We ran r²SCAN on trigonal C1 I2 Zr2 (P-3m1) and found that its magnetic moment per atom is 0.00 μB per atom.

When NaCl-type lanthanum monotelluride is calculated with r²SCAN+rVV10, the calculated band gap is 0.00 eV. In the lab, it shows a band gap of 0 eV (NaCl type, a metal, no gap).

We ran r²SCAN+rVV10 on monoclinic Ag4 Br8 Li2 Pb1 (C2/m) and found that its average volume per atom is 24.8 Å³ per atom.

When triclinic La2 Lu1 N7 Th4 (P1) is calculated with r²SCAN, the magnetic moment per atom is 0.00 μB per atom.

When monoclinic iron sesquioxide (Fe₂O₃) (C2/c) (element: Fe) is calculated with harmonic phonons (r²SCAN+U, with PBEsol+U's Born charges), the square root of the one-axis MSD of iron atoms at 0 K calculated with r²SCAN+U is 0.0394 Å and the square root of the one-axis MSD of iron atoms at 298 K calculated with r²SCAN+U is 0.07 Å.

When a (100)-oriented surface of monoclinic O6 Sn1 Te2 (P2₁/c) is calculated with r²SCAN+rVV10, the surface energy is 1.03 J/m^2.

We ran r²SCAN+rVV10 with the gap of HSE06, with independent particles on orthorhombic lithium tetraselenophosphate (Li₃PSe₄) (Pmn2₁) and found that its imaginary refractive index k of the film at 193 nm is 0.90 and its index of refraction of the film at 193 nm is 2.02.

When rhombohedral In1 N1 S1 Zn1 (R3m) (carriers: electrons) is calculated with HSE06 with spin-orbit coupling where it matters, at 300 K, the m*_DOS,e (HSE06) is 0.15 m0.